Calculated properties

## RuAl in Pm-3m, Ta migration by the vacancy mechanism, on Al's site, paired with a vacancy of Al
optB86b-vdW on r²SCAN geometries results
remark: not checked against measurements; the vacancy wasn't relaxed in its final electronic state
solute–vacancy binding energy (positive = attractive): -0.10 eV

## rutile cell of 8 TiO2 formula units with 2 Ti replaced with Al and 1 O atom removed, most stable candidate in the search, (101) layer of P1 symmetry locked in plane to the RuO2 lattice, rutile prototype axes
DFT-PBEsol results
remark: not checked against measurements; undoped rutile TiO2 comes out much too soft; includes local shifts around the defects
mean polar displacement Δ_Ti along a: 0.039 Å
mean polar off-centring of titanium along the b axis: 0.037 Å
average polar shift of Ti in the c direction: 0.046 Å
ionic polarization P_ion (nominal charges): 12.7 μC cm⁻²

## a-Al2O3 with a surface OH coverage of 7.2 per nm², reaction O-[C3H9Si]* + AlMe3 → O-AlMe2* + [C3H9Si]Me (AlMe3 = trimethylaluminium) at a full inhibitor layer of (dimethylamino)trimethylsilane (bound by SiMe3(NMe2) + H* → SiC3H9* + C2H7N; 2.7 per nm²), less one molecule per cell,, lateral cell area: 1.11 nm²
r²SCAN+rVV10 results
remark: not checked against measurements; from a constrained structure, not a true saddle; one patch of a glass that a learned potential made; the slab has a lower form
energy of the transition state with respect to the separated reactants: 0.23 eV
Ea from the adsorbed state: 2.03 eV

## β-Ga2O3, antimony-on-gallium substitution, oct. Ga site, uncharged, defect conc. 1E20/cm³, temp. 300 K, relaxation-time approx.
PBEsol (partly with r²SCAN force constants) + T-matrix and Boltzmann transport results
remark: the same calculation in r2SCAN missed its lab check
frequency at which the cumulative κL reaches 50% of its total: 2.2 THz
phonon mean free path at 50% cumulative thermal conductivity: 43 nm

## an isolated pair of neutral Ti and Te atoms, lowest electronic state found, relative to the separate atoms
scalar-relativistic Hartree-Fock results
remark: not checked against measurements
V(r = 0.6 Å): 1070.0 eV
V(r = 0.7 Å): 629.8 eV
V(r = 0.8 Å): 398.2 eV
V(r = 0.9 Å): 265.2 eV
V(r = 1 Å): 181.4 eV
V(r = 1.1 Å): 123.0 eV

## adlayer of cymene on Ru(10-11), 1.59 nm² cell, cymene: p-cymene
RPBE//rev-vdW-DF2 results
remark: not checked against measurements; a forced packing, past saturation
average adsorption energy per adsorbate at a coverage of 2.5 nm⁻² (negative if bound): 1.14 eV

## InGaZnO4 (amorphous, quench rate = 270 K/ps), Ga atom (neighbours O at 1.79, 1.85, 1.87 and 1.89 Å; nearest metal Zn at 3.12 Å; 4.51 Å from the defect) at an O vacancy (charge +1; the missing O was bonded to 1 In, 1 Ga and 2 Zn; nearest metals Ga at 1.9 Å, In at 2.2 Å, Zn at 2.4 Å, Zn at 2.6 Å and Ga at 3.4 Å)
HSE06 on r²SCAN geometries results
remark: a learned potential made the glass; this form is never the stable one in HSE06
spin-up minus spin-down s-electron count in the atomic PAW sphere: 0.003 electrons
spin-up minus spin-down p occupancy of the atom's PAW sphere: 0.003 electrons
d-orbital spin population in the atom's PAW sphere: 0.001 electrons

## oxygen vacancy near the a-HfO2/a-Al2O3 interface, at a depth of 5.1 Å in amorphous Al2O3 from interface 2, 3-fold coordinated by Al
DFT (r2SCAN) results
remark: one site in one model; a metastable level in HSE06; not converged with the cell's size; the same calculation in HSE06 missed its lab check
Et − Ev (+1/0), a-HfO2: 2.50 eV

## Cl on O's site in amorphous In-Ga oxide (In:Ga = 3:1), at an O site originally bonded to Ga at 1.97 Å, In at 2.12 Å, In at 2.19 Å, In at 2.32 Å
hybrid DFT (HSE06) results
remark: a learned potential made the glass; not checked against measurements; one site in one model
reaction energy ΔE for V_O (charge +2) + ½Cl2 → filled site (charge +1) with EF at the conduction band minimum (negative if favourable): -0.43 eV

## gas-phase reaction TaF4(OiPr) → TaF4 + OiPr
ωB97M(2)//PBE0-D3(BJ) results
remark: not checked against measurements
bond strength as the dissociation enthalpy at T = 298 K: 460.0 kJ/mol

## the gas-phase dissociation IrH(PF3)3 → Ir(PF3)3 + H
B2GP-PLYP-D3(BJ)//ωB97X-D3(BJ) results
remark: not checked against measurements
bond dissociation energy at 0 K: 3.46 eV

## adsorbate-free CuO(111), ligand transfer O* + NbF5 → O-NbF4* + F*, which hands F to a top Cu atom (originally bonded to 3 O), lateral cell area of 1.39 nm²
transition-state theory on rev-vdW-DF2//r²SCAN+rVV10 results
remark: not checked against measurements; a higher saddle may lie on the way; its electronic state is in doubt; r2SCAN+rVV10 distorts this crystal's cell
base-10 logarithm of the forward rate constant in s⁻¹ at 150 °C, with the adsorbed state as the initial state: 4.2
base-10 logarithm of the forward rate constant in s⁻¹ at 250 °C, with the adsorbed state as the initial state: 5.7
base-10 logarithm of the forward rate constant in s⁻¹ at 350 °C, with the adsorbed state as the initial state: 6.7

## wurtzite GaN, oxygen in an interstitial position, total spin moment of 1 μB in the -1 charge state and 0 μB in the -2 charge state, with a metastable structure in the -1 charge state
DFT (r2SCAN) results
remark: one charge is never the lowest (negative U)
mass-weighted lattice relaxation ΔQ between the -1 and -2 charge states: 2.39 amu^½ Å
largest single-atom relaxation between charge states -1 and -2: 0.17 Å

## anatase TiO2 with 4 F for O and 1 Ti vacancy in 8 formula units, lowest arrangement found, stress-free, space group P2, the ideal anatase cell's axes a ≤ b
DFT (LDA) results
remark: the same calculation in PBEsol on the r2SCAN+rVV10 structure missed its lab check
aa component of the electronic dielectric tensor: 5.50
high-frequency dielectric constant along b: 5.50
ε∞ along c: 5.19

## tetragonal HfSiO4 in I4_1/amd, hafnium monovacancy, total magnetic moment 0 μB for q = -2 and 1 μB for q = -3
HISS + one-dimensional multiphonon theory with HSE06 coupling results
remark: a lower electronic state was found; one charge is never the lowest (negative U); one vibration describes it poorly; near or past the s-wave limit, so it only shows fast capture; such values missed their lab check badly, and real capture can be far faster
hole capture cross section by direct multiphonon emission at room temperature for the defect in charge state -3: 4.5e-16 cm²

## gas-phase reaction SiCl3N(C(CH3)(NCH3))(CH3) → CH3NC(CH3)NCH2 + SiHCl3
PBE0-D3(BJ) results
ν_imag of the transition state (magnitude): 503 cm⁻¹
carbon-hydrogen distance in the activated complex (bond being broken): 1.704 Å
silicon-nitrogen distance in the activated complex (bond being broken): 2.957 Å
dTS(Si-H), forming bond: 1.539 Å

## gas-phase reaction BiI3 + H2O → BiI2(OH) + HI
CCSD(T)//PBE0-D3(BJ) results
remark: not checked against measurements
ΔH(298 K) of reaction: 98.3 kJ/mol

## regular As-As bond near the Al2O3/As-terminated In0.5Ga0.5As(001) interface, 1.2 Å into the In0.5Ga0.5As from interface 1, the upper As-terminated (001) face of In0.5Ga0.5As against Al2O3, total charge 0, reaction: among the atoms of As-As + H2O, a step that breaks As-Al and O-H and forms As-H
r²SCAN+rVV10 results
remark: one path at one site in one model; not checked against measurements
EIS relative to neutral site + H2O(g): -0.40 eV
energy of the final state with respect to the neutral site plus free H2O: -0.97 eV

## gas-phase electron–MoF3(NH2) collision process yielding the MoF2(NH2)⁺ fragment ion, a neutral F atom and 2 free electrons
r²SCAN-D4//ωB97X-D3(BJ) results
remark: not checked against measurements
thermochemical threshold Eth(0 K): 12.95 eV

## zinc blende GaAs, fluorine in an interstitial position
hybrid DFT (HSE06) results
shortest F–As bond length, q = +1: 1.90 Å
shortest F–Ga bond length, q = -1: 2.23 Å

## hydrogen-terminated silicon (100)-(2×1) with one hydrogen atom at each end of every dimer, band of the Si-B stretch of B bonded to two Cl and Si (mixed with the symmetric B-Cl stretch of Cl bonded to B; one mode per cell) at the reacting site after the step Si-H* + BCl3 → Si-BCl2* + HCl, lateral cell size 1.2 nm²
r²SCAN+rVV10 results
remark: the product may have lower forms
harmonic frequency ω: 863 cm⁻¹

## wurtzite CdSe in P63mc, interstitial Cl
r²SCAN+rVV10 results
remark: the guest may have taken a host atom's site
shortest Cl–Cd bond length, q = +1: 2.63 Å

## Si3Ge (P-4m2) doped with nitrogen to 7.5×10²⁰ cm⁻³ (2.08% of the silicon sites), ordered alloy, periodic array of neutral dopants, site beside 4 Si, at the undoped r2SCAN lattice, site symmetry m, no spin-orbit coupling
LAK on r²SCAN geometries results
remark: not checked against measurements
calculated band gap of the pristine host: 0.929 eV

## coherent epitaxial Zn film on Au(100)
DFT-PBEsol results
remark: the same calculation in r2SCAN+rVV10 missed its lab check on wetting
ΔE per atom for adding monolayer 1 from unstrained bulk metal (< 0 for wetting): -0.16 eV
energy per atom to add ML 2, referenced to strain-free bulk metal: -0.05 eV
energy per atom to add ML 3, referenced to strain-free bulk metal: 0.04 eV
surface energy change Δγ at 1 ML, with the film metal referenced to its bulk: -0.30 J m-2
adsorption energy per atom of the first monolayer, free-atom reference (positive = exothermic): 1.74 eV
energy per film atom to move the first monolayer from on top of the substrate to just below its top layer: -0.49 eV

## amorphous In-Ga-Zn oxide (In:Ga:Zn = 1:1:2), O atom (bonded to 1 In, 1 Ga and 1 Zn; 2.85 Å from the defect) at an O vacancy holding one H (charge +1; as H on metal; the missing O was bonded to 1 In, 1 Ga and 1 Zn; nearest metals Ga at 1.6 Å, In at 2.1 Å, Zn at 2.4 Å, Zn at 3.2 Å and Zn at 3.3 Å)
DFT (r2SCAN) results
remark: not checked against measurements; a learned potential made the glass; without the cell's charged background, about 0.2 eV higher per unit of positive charge; with the core hole its sign may differ
initial-state O 1s core-level binding energy shift relative to the O average in the defect-free film: 0.09 eV
defect-induced initial-state shift in the O 1s binding energy of the same atom: 0.36 eV

## gas-phase reaction PdCp(allyl) + H2O → PdCp(OH) + propene
ωB97M(2)//PBE0-D3(BJ) results
remark: not checked against measurements; a ground state's spin is unsure
ΔH(298 K) of reaction: 180.2 kJ/mol

## α-cristobalite SiO2(101) with 4.9 single silanols per nm², reaction O-SiMe3* + MoO2Cl2 → O-MoO2Cl* + SiMe3Cl (inhibitor's displacement; following O-H* + SiMe3(NMe2) → O-SiMe3* + HNMe2; the grafted Si is bonded to one O of the surface), 1.63 nm² cell
transition-state theory on HSE06-D3(BJ)//r²SCAN+rVV10 results
remark: not checked against measurements
base-10 logarithm of the rate constant (s⁻¹) at 300 °C, with the adsorbed state as the initial state: -7.9
base-10 logarithm of the rate constant (s⁻¹) at 400 °C, with the adsorbed state as the initial state: -5.1

## HfCo3B2 in P6/mmm, r2SCAN structure
LAK results
remark: the lattice has imaginary phonons at 295 K in one or more functionals
product of bulk resistivity and electron mean free path for current along a, with constant mean free path: 23.9 ×10⁻¹⁶ Ω m²
resistivity–mean free path product for transport along c, constant-λ approximation: 5.96 ×10⁻¹⁶ Ω m²
constant-mean-free-path ρλ (harmonic mean over the three principal axes): 11.9 ×10⁻¹⁶ Ω m²

## gaseous InH3(OMe2), name: (dimethyl ether)trihydridoindium
r²SCAN-D4//ωB97X-D3(BJ) results
remark: not checked against measurements
vertical ionisation energy (VIE): 9.34 eV
adiabatic electron affinity (AEA) with the anion as a loose complex of fragments: 0.26 eV
vertical photodetachment energy of the anion (loosely associated fragments): 1.46 eV

## wurtzite AlN(0001) thin-film capacitor with its top and bottom Mo(110) electrodes shorted together, 10 cation planes thick, bcc Mo strained to fit the film, abrupt single-domain model, planes counted from the interface that the polarization points away from
r²SCAN+rVV10 results
remark: not checked against measurements
PDOS of cation plane 1 at the Fermi level: 0.0086 per eV per cation
PDOS of cation plane 2 at the Fermi level: 0.00066 per eV per cation
PDOS of cation plane 3 at the Fermi level: 6.7e-05 per eV per cation
PDOS of cation plane 4 at the Fermi level: 6.9e-06 per eV per cation
PDOS of cation plane 5 at the Fermi level: 1.5e-06 per eV per cation
PDOS of cation plane 6 at the Fermi level: 5e-06 per eV per cation

## cubic ordered Mg0.5Cd0.5Ag in Fm-3m
r²SCAN + SOC results
remark: not checked against measurements
AFS (sum of spin-up and spin-down): 32.5 Å⁻²
mean Fermi velocity vF: 14.6 ×10⁵ m/s
DOS at EF: 0.257 states/(eV atom)

## the aqueous oxidation of the Si-Si bond of SiHF-Si on an edge of a ten-atom cage cut from silicon and capped with H, as on a (100) face (a cluster model of silicon) by H2O2, 3 further explicit waters, etchant at 1 mol/L, multistep oxidation
LC-ωPBE-D3(BJ)/SMD//B3LYP-D4 results
remark: this method missed its lab check
ΔGRC relative to isolated reactants (T = 25 °C): 28.9 kJ/mol
free energy ΔG of the reaction intermediate referenced to infinitely separated reactants (adduct, 25 °C): 44.0 kJ/mol
TS2 free energy at 25 °C referenced to infinitely separated reactants (Si-O bond making, Si-Si and O-O bond breaking, 2 H transfers): 108.4 kJ/mol
Gibbs free energy change from the separated reactants to the product complex at 25 °C: -464.4 kJ/mol